Calculated properties

compound & case & theory & remark & result \\
\hline
wet-etch step in which aqueous HF2⁻ breaks the W-O bond of the WO3 cluster model WO2(OH)-OWO2OH & 1 explicit waters added, 1 mol/L etchant, incoming group attaches to the metal first & ωB97M-V/C-PCM//B3LYP-D4 & this method missed its lab check; the vibrations don't confirm a saddle; includes the metal's uptake of water; the metal may hold too few waters; with so few waters the separated reactants lie too high, so the etchant seems too reactive; forms with a further bridge, which can be much lower, were left out & Gibbs energy of the first transition state relative to the separated reactants (W-F forms and H transfer, 25 °C) -39.3 kJ/mol \\
aqueous-phase rupture of the Si-H bond of the Si model Si(SiH3)F2-H by OH⁻ accompanied by N(CH3)4⁺ & associative route in 1 M pre-associated etchant with 3 extra explicit solvent waters & PBE0-D3(BJ)/SMD//B3LYP-D4 & this method missed its lab check; no saddle was found, so a constrained structure stands in for it & Gibbs energy of the first transition state relative to the separated reactants (Si-O forms and H transfer, 25 °C) 30.3 kJ/mol \\
aqueous Al-O scission with HCl as the etching species (Al(OH)2(H2O)-OAl(OH)2(H2O) cluster for Al2O3) & 3 more waters included explicitly, 1 mol dm⁻³ etchant with its components already associated, metal first takes up the new ligand & r2SCAN-D4/SMD//B3LYP-D4 & this method missed its lab check; includes the metal's uptake of water; the metal may hold too few waters; forms with a further bridge, which can be much lower, were left out & Gibbs energy of the first transition state relative to the separated reactants (Al-Cl forms and H transfer, 25 °C) -33.5 kJ/mol; Gibbs energy of the intermediate relative to the separated reactants (with the bond whole and a new group other than water on the metal, 25 °C) -39.4 kJ/mol; Gibbs energy of the product complex relative to the separated reactants (25 °C) -24.2 kJ/mol \\
the aqueous cleavage of the Sc-N bond of Sc(OH)2(H2O)-NHSc(OH)2(H2O) (a cluster model of ScN) by HF & 3 further explicit waters, etchant at 1 mol/L, a path on which the metal first binds the new group & PBE0-D3(BJ)/SMD//B3LYP-D4 & this method missed its lab check; includes the metal's uptake of water; the metal may hold too few waters; forms with a further bridge, which can be much lower, were left out & Gibbs energy of the first transition state relative to the separated reactants (Sc-F forms, 25 °C) -41.5 kJ/mol; Gibbs energy of the second transition state relative to the separated reactants (Sc-N breaks and H transfer, 25 °C) -49.1 kJ/mol; Gibbs energy of the product complex relative to the separated reactants (25 °C) -157.6 kJ/mol \\
rupture by HF in an aqueous medium of the silicon-silicon bond in the SiF3-Si(SiH3)2GeH3 cluster used to model SiGe & 3 additional explicit water molecules, 1 M etchant, associative mechanism & ωB97M-V/C-PCM//B3LYP-D4 & this method missed its lab check; in ωB97M-V/SMD it lies below a neighboring minimum, so is no barrier from that side & Gibbs energy of the first transition state relative to the separated reactants (Si-F forms and H transfer, 25 °C) 39.1 kJ/mol \\
B–O bond scission by HF(aq) in the B(OH)2-OSi(OH)3 cluster model of borosilicate glass & no further explicit waters, etchant at 1 mol/L, associative path & DLPNO-CCSD(T)/CBS//B3LYP-D4 plus ωB97M-V/SMD solvation & this method missed its lab check; in ωB97M-V/SMD it lies below a neighboring minimum, so is no barrier from that side & Gibbs energy of the first transition state relative to the separated reactants (B-F forms and H transfer, 25 °C) 77.8 kJ/mol \\
aqueous Ti-O scission with HCl as the etching species (Ti(OH)F2-OTi(OH)3 cluster for TiO2) & 3 more waters included explicitly, 1 mol dm⁻³ etchant with its components already associated, metal first takes up the new ligand & ωB97M-V/SMD//B3LYP-D4 & this method missed its lab check; the vibrations don't confirm a saddle; includes the metal's uptake of water; the metal may hold too few waters; forms with a further bridge, which can be much lower, were left out & Gibbs energy of the first transition state relative to the separated reactants (Ti-Cl forms, 25 °C) -4.7 kJ/mol \\
reaction in water in which HF, acting with HCl, cleaves the Si–Ge bond of a Si(GeH3)(OH)2-GeH3 cluster used to model SiGe & associative route in 1 M pre-associated etchant with 3 extra explicit solvent waters & ωB97M-V/SMD//B3LYP-D4 & this method missed its lab check & Gibbs energy of the first transition state relative to the separated reactants (Si-F forms and H transfer, 25 °C) 47.0 kJ/mol; Gibbs energy of the first intermediate relative to the separated reactants (adduct, 25 °C) 15.6 kJ/mol; Gibbs energy of the second intermediate relative to the separated reactants (adduct, 25 °C) 56.8 kJ/mol; Gibbs energy of the third transition state relative to the separated reactants (Si-Ge breaks, 25 °C) 69.7 kJ/mol; Gibbs energy of the third intermediate relative to the separated reactants (with the bond broken and a new group on the center, 25 °C) 56.4 kJ/mol \\
aqueous oxidation of the Ge-Ge bond of Ge(OGeH3)(GeH3)2-GeH3 (a cluster model of germanium under its native oxide) by HO2⁻ & 3 extra explicit H2O, [etchant] = 1 M, multistep oxidation pathway & PBE0-D3(BJ)/SMD//B3LYP-D4 & this method missed its lab check; no saddle was found, so a constrained structure stands in for it & Gibbs energy of the first transition state relative to the separated reactants (Ge-O forms, 25 °C) 26.0 kJ/mol \\
Si–N bond cleavage in SiF3-N(CH3)2 (a cluster model of SiCN) by F⁻ in aqueous solution & 3 additional explicit water molecules, 1 M etchant, associative mechanism & r2SCAN-D4/SMD//B3LYP-D4 & this method missed its lab check; in ωB97M-V/SMD it lies below a neighboring minimum, so is no barrier from that side & Gibbs energy of the first transition state relative to the separated reactants (Si-F forms, 25 °C) 32.8 kJ/mol; Gibbs energy of the second transition state relative to the separated reactants (Si-O forms, 25 °C) 6.9 kJ/mol; Gibbs energy of the third transition state relative to the separated reactants (3 H transfers, 25 °C) -4.8 kJ/mol \\
aqueous cleavage of the Si-Ge bond of Si(OH)-Ge at a corner of a ten-atom cage cut from silicon and capped with H, as on a (111) face, with Si elsewhere (a cluster model of SiGe) by water & model with 3 extra explicit waters, reacting directly in pure water without forming an adduct & LC-ωPBE-D3(BJ)/SMD//B3LYP-D4 & this method missed its lab check; in ωB97M-V/SMD it lies below a neighboring minimum, so is no barrier from that side & Gibbs energy of the first transition state relative to the separated reactants (Si-O forms, Si-Ge breaks and H transfer, 25 °C) 72.5 kJ/mol \\
wet-etch step in which aqueous HF2⁻ breaks the Ge-Si bond of the SiGe cluster model Ge(OH)F2-SiH3 & 3 additional explicit water molecules, 1 M etchant, associative mechanism & ωB97M-V/C-PCM//B3LYP-D4 & this method missed its lab check; no saddle was found, so a constrained structure stands in for it & Gibbs energy of the first transition state relative to the separated reactants (Ge-F forms, 25 °C) 25.7 kJ/mol \\
reaction in which H2O2 in water oxidizes the silicon–germanium bond of the SiGe model cluster Si(OH)3-Ge(SiH3)3 & 3 extra explicit H2O, [etchant] = 1 M, multistep oxidation pathway & PBE0-D3(BJ)/SMD//B3LYP-D4 & this method missed its lab check; in ωB97M-V/SMD it lies below a neighboring minimum, so is no barrier from that side & Gibbs energy of the first transition state relative to the separated reactants (Si-O forms and H transfer, 25 °C) 66.8 kJ/mol \\
aqueous H2O2–F⁻ oxidation of the Si–Si bond of Si(SiH3)3–SiH3 as a molecular model of silicon & 1 mol dm⁻³ preassociated etchant, 3 further water molecules treated explicitly, oxidation in more than one elementary step & PBE0-D3(BJ)/SMD//B3LYP-D4 & this method missed its lab check; no saddle was found, so a constrained structure stands in for it & Gibbs energy of the first transition state relative to the separated reactants (Si-F forms and Si-Si breaks, 25 °C) 69.4 kJ/mol \\
Sn–O bond cleavage in Sn(OH)F2-OSn(OH)3 (a cluster model of SnO2) by F⁻ in aqueous solution & explicit solvation by 3 further H2O, 1 mol dm⁻³ etchant, mechanism in which the metal first coordinates the new ligand & ωB97M-V/C-PCM//B3LYP-D4 & this method missed its lab check; the vibrations don't confirm a saddle; includes the metal's uptake of water; the metal may hold too few waters; forms with a further bridge, which can be much lower, were left out & Gibbs energy of the first transition state relative to the separated reactants (Sn-F forms and H transfer, 25 °C) -126.5 kJ/mol \\
wet-etch step in which aqueous OH⁻ breaks the Si-O bond of the SiO2 cluster model Si(OSiH3)2F-OSiH3 & 3 additional explicit water molecules, 1 M etchant, associative mechanism & r2SCAN-D4/SMD//B3LYP-D4 & this method missed its lab check; no saddle was found, so a constrained structure stands in for it & Gibbs energy of the first transition state relative to the separated reactants (Si-O forms, 25 °C) 35.1 kJ/mol \\
reaction of Hf(OH)3-NHHf(OH)3 (a model cluster for the oxidized hafnium nitride surface) with H2O2 in water that breaks the Hf–N bond without O–O cleavage & explicit solvation by 3 further H2O, 1 mol dm⁻³ etchant, mechanism in which the metal first coordinates the new ligand & ωB97M-V/C-PCM//B3LYP-D4 & this method missed its lab check; includes the metal's uptake of water; the metal may hold too few waters; forms with a further bridge, which can be much lower, were left out & Gibbs energy of the first transition state relative to the separated reactants (Hf-O forms, 25 °C) -171.8 kJ/mol; Gibbs energy of the second intermediate relative to the separated reactants (with the bond whole and a new group other than water on the metal, 25 °C) -232.8 kJ/mol; Gibbs energy of the third intermediate relative to the separated reactants (with the bond whole and a new group other than water on the metal, 25 °C) -224.6 kJ/mol; Gibbs energy of the fourth transition state relative to the separated reactants (Hf-N breaks, 25 °C) -153.5 kJ/mol \\
hydrolysis of the Si–F bond of Si(OH)3-F in water & 1 extra explicit H2O, pure water, associative mechanism & r2SCAN-D4/SMD//B3LYP-D4 & this method missed its lab check; in ωB97M-V/SMD it lies below a neighboring minimum, so is no barrier from that side & Gibbs energy of the first transition state relative to the separated reactants (Si-O forms, 25 °C) 32.4 kJ/mol \\
reaction in which Cl2 in water oxidizes the gallium–arsenic bond of the GaAs model cluster Ga(OH)2(H2O)-AsH2 & 3 extra explicit H2O, [etchant] = 1 M, multistep oxidation pathway & r2SCAN-D4/SMD//B3LYP-D4 & this method missed its lab check; no saddle was found, so a constrained structure stands in for it; in ωB97M-V/SMD it lies below a neighboring minimum, so is no barrier from that side; includes the metal's uptake of water; the metal may hold too few waters & Gibbs energy of the first transition state relative to the separated reactants (As-Cl forms and Cl-Cl breaks, 25 °C) 13.5 kJ/mol \\
aqueous H3PO4 etching step breaking the Si-O bond of Si(OH)3-OSi(CH3)3 (silylated oxide or low-k film cluster model) & 3 additional explicit water molecules, 1 M etchant, associative mechanism & LC-ωPBE-D3(BJ)/SMD//B3LYP-D4 & this method missed its lab check; in ωB97M-V/SMD it lies below a neighboring minimum, so is no barrier from that side & Gibbs energy of the first transition state relative to the separated reactants (Si-O forms, 25 °C) 64.8 kJ/mol; Gibbs energy of the fifth transition state relative to the separated reactants (Si-O breaks, 25 °C) 72.2 kJ/mol \\